Calculated properties

compound & symmetry & case & functional & remark & result \\
\hline
the reaction Ta(NH3)Br4* → TaBr4* + NH3* on N-terminated ε-TaN(10-11) & - & - & harmonic transition-state theory on rev-vdW-DF2 & this method missed its lab check on barriers & log₁₀ of the forward rate constant k_f (s⁻¹) at 200 °C 0.6; log₁₀ of the forward rate constant k_f (s⁻¹) at 300 °C 2.8; log₁₀ of the forward rate constant k_f (s⁻¹) at 400 °C 4.4; log10 of the backward rate constant in site⁻¹ s⁻¹ at 300 °C and unit coverages -6.5 \\
V_O–H complex near the a-HfO2/a-In3GaZn2O8 interface & - & 1.2 Å into the a-In3GaZn2O8 from interface 1 & HISS & one site in one model; the passivant doesn't stay bonded at the defect; not checked against measurements & binding energy of H relative to a free H atom (positive if bound), charge state +1 before and after binding 3.63 eV; binding energy of H relative to a free H atom (positive if bound), Fermi level at the CBM of amorphous In3GaZn2O8 2.63 eV \\
low-density a-InGaZnO4 (ρ = 4.75 g/cm³) & - & H atom (no metal; nearest O at 2.91 and 3.33 Å; H at 0.747 Å) at an O vacancy holding two H (charge +1; as H2; the missing O was bonded to 1 Ga and 2 Zn; nearest metals Ga at 1.8 Å, Zn at 2.6 Å, Zn at 2.8 Å, In at 3.1 Å and Ga at 3.7 Å) & LAK on r2SCAN geometries & a learned potential made the glass; the structure isn't a minimum in HSE06; this form is never the stable one in HSE06 & atomic s spin population ρ_s in the PAW sphere 0.001 electrons \\
a free-standing (010) film of 6 cation layers cut from monoclinic (P21/c) Hf0.5Zr0.5O2 & - & Hf and Zr in alternate planes, with 1 × (O added as a peroxide) on each face per 27 Å² cell & r2SCAN+rVV10 & not checked against measurements & diagonal component of the surface stress tensor along the 5.11 Å cell edge (tension positive) 0.62 N/m; transverse surface stress (90° to the 5.11 Å cell axis, tensile > 0) 5.07 N/m; surface shear stress magnitude along the 5.11 Å cell vector 0.05 N/m \\
trigonal W2C & P-31m, no. 162 & aluminum diffusion by exchange with a vacancy, W-site substitutional–vacancy pair, vacancy also on the W site & r2SCAN & not checked against measurements; activation energies built on it missed their lab check & activation energy for migration in the [001] direction 2.73 eV; upper bound on the barrier to 3D long-range migration, E_m 3.17 eV; peak energy of the highest impurity–vacancy exchange step, measured from the most strongly bound impurity–vacancy pair 1.06 eV \\
gaseous NbO(OH)3⁺ & - & doublet, cation of: trihydroxooxoniobium & ωB97X-D3(BJ) & - & zero point energy (ZPE) 1.107 eV; lowest normal-mode frequency (harmonic) 147 cm⁻¹; highest harmonic frequency 3889 cm⁻¹ \\
gaseous Cu(nacnac)(NH3)⁻ & - & doublet, in loosely held pieces, anion of: ammine(N,N'-dimethyl-2,4-pentanediiminato)copper & ωB97X-D3(BJ) & the ion is at best metastable & zero point energy (ZPE) 6.230 eV \\
amorphous phase of In-Ga-Zn-O with 3:1:1 cation stoichiometry & - & In atom (bonded to 4 O; to 5 O without the defect; 2.77 Å from the defect) at interstitial H (charge -1; as H on metal; nearest metals In at 1.8 Å, In at 2.2 Å, Ga at 2.6 Å, In at 2.8 Å and In at 3.4 Å) & r2SCAN & such values missed their lab check, which had only other elements; a learned potential made the glass; usually not the lowest form at this charge; includes a lasting rearrangement of the glass & ¹¹⁵In quadrupole coupling C_Q (eQV_zz/h) 158 MHz; asymmetry parameter of the nuclear quadrupole interaction 0.89 \\
second transition state for cleavage of the Ge–O bond in the GeO2 cluster model GeF3-OGe(OH)3 by HF2⁻ in water & - & 3 further explicit waters, etchant at 1 mol/L, associative path; at this point: Ge-O forms & ωB97M-V/SMD//B3LYP-D4 & - & Ge-O Wiberg bond order (bond to the leaving group) 0.69; IAO partial charge of the central Ge 1.90 e; charge of the departing O atom in the intrinsic atomic orbital basis -0.92 e; Wiberg bond order of the Ge–O bond being formed 0.04 \\
cubic HfN & Fm-3m, no. 225 & platinum diffusion by exchange with a vacancy, N-site substitutional–vacancy pair, vacancy also on the N site & RPBE on r2SCAN geometries & not checked against measurements & E_b(solute–vacancy), with E_b > 0 for attraction 0.05 eV \\
a-HfO2 on a-SiO2 (model 2) & - & Hf atom (bonded to 5 O at 1.91 to 2.38 Å; 1.3 Å into the amorphous HfO2 from the interface) in a stack & PBEsol ΔSCF on HSE06 geometries & atoms' shifts narrowly missed their lab check; one small model of the interface; the frozen core made Hf's shifts 21% too large in test molecules & E_B − ⟨E_B⟩ for Hf 4f (average taken inside the amorphous HfO2) 0.20 eV; Hf 4f binding energy shift without final-state screening, measured from the average line inside the amorphous HfO2 -0.04 eV; core-hole screening contribution to the Hf 4f shift with respect to the average line in the interior of the amorphous HfO2 0.24 eV \\
hydrogen interstitial near the heterointerface of an amorphous Al2O3 film on amorphous In3GaZn2O8 & - & amorphous Al2O3 layer, 0.2 Å away from interface 2, bonded to 1 oxygen when the charge is +1 and to 1 gallium when it is -1 & HISS & one site in one model; one charge is only metastable; its depth differs with its charge; the same calculation in HSE06 missed its lab check & (+1/-1) charge transition level above the a-In3GaZn2O8 VBM 3.98 eV \\
gas-phase dissociative electron attachment e⁻ + MoCl3(NEt2) → MoCl2(NEt2)⁻ + Cl & - & - & PBE0-D3(BJ)//ωB97X-D3(BJ) & not checked against measurements & 0 K thermochemical limit for the reaction 2.22 eV \\
the gas-phase dissociative ionization e⁻ + GaCl2(OPh) → GaCl(OPh)⁺ (rearranged) + Cl + 2 e⁻ & - & - & ωB97M-V//ωB97X-D3(BJ) & not checked against measurements & 0 K thermochemical limit for the reaction 11.53 eV \\
hexagonal Al3Y & P6_3/mmc, no. 194 & Al excess of 0.2 at.% & PBEsol + transition-state theory with r2SCAN vibrations & the same calculation in r2SCAN missed its lab check on diffusion in compounds; a lower path may exist & in-plane (basal) diffusion activation energy Q at 300 °C for net transport of entire formula units (not tracer diffusion) 3.63 eV; log10 D of whole formula units (D in cm²/s, net transport, not tracer) at 100 °C, perpendicular to the c axis -50.8; log10 D of whole formula units (D in cm²/s, net transport, not tracer) at 300 °C, perpendicular to the c axis -33.7; log10 D of whole formula units (D in cm²/s, net transport, not tracer) at 400 °C, perpendicular to the c axis -28.9 \\
gas-phase reaction TeMe(NHtBu) → TeMe + NHtBu & - & - & a collision-limit estimate on ωB97M-V//PBE0-D3(BJ) & not checked against measurements; spin-orbit coupling is treated only roughly & log10 of the upper-bound first-order rate constant (s⁻¹) in the high-pressure limit at 200 °C -2.7; log10 of the upper-bound first-order rate constant (s⁻¹) in the high-pressure limit at 300 °C 1.1; log10 of the upper-bound first-order rate constant (s⁻¹) in the high-pressure limit at 400 °C 3.7 \\